With GGA-PBEsol, we obtain for LiPbTeF (P4/nmm) a softest optical mode frequency at q = 0 (negative if unstable) of 39.48 cm^-1.

With PET-OMat-S (machine-learned potential), we obtain for HgAg2GeSe3Te (Cm, no. 8) a softest optical mode frequency at q = 0 (negative if unstable) of 21.46 cm^-1.

With PET-MAD-S 1.6 (machine-learned potential), we obtain for Ru7Ta (Fm-3m, no. 225) a softest optical mode frequency at q = 0 (negative if unstable) of 73.70 cm^-1.

Calculations on Mg5TeSe4 (Immm, no. 71) with GGA-PBEsol yield a softest optical mode frequency at q = 0 (negative if unstable) of 58.89 cm^-1.

Calculations on C28H26Ge2 (P-1) with rVV10 yield a softest optical mode frequency at q = 0 (negative if unstable) of 25.65 cm^-1.

With PET-MAD-S 1.6 (machine-learned potential), we obtain for ZrHf4N4 (I4/m, no. 87) a softest optical mode frequency at q = 0 (negative if unstable) of 122.5 cm^-1.

With GGA-PBEsol, we obtain for Zn3Ni2Ti (P4/mmm, no. 123) a softest optical mode frequency at q = 0 (negative if unstable) of 113.0 cm^-1.

Calculations on ReNb8 (I4/mmm, no. 139) with MACE-MPA-0 (machine-learned potential) yield a softest optical mode frequency at q = 0 (negative if unstable) of 106.8 cm^-1.